According to r2SCAN meta-GGA, PtNi$_5$Co$_2$ (space group #55) has a DOS(E$_F$) (with SOC) of 0.99 per eV per atom and an atomization energy per atom with SOC of 4.68 eV/atom. At the r2SCAN meta-GGA level, Pt$_2$CoZr$_5$ (space group #55) shows a DOS(E$_F$) (with SOC) of 0.81 per eV per atom and an atomization energy per atom with SOC of 6.00 eV/atom. According to r2SCAN meta-GGA, La3Pt4Al2 (space group C2/m) has a DOS(E$_F$) (with SOC) of 0.69 per eV per atom and an atomization energy per atom with SOC of 5.53 eV/atom. According to r2SCAN meta-GGA, GaTaZr (space group #129) has a DOS(E$_F$) (with SOC) of 0.79 per eV per atom.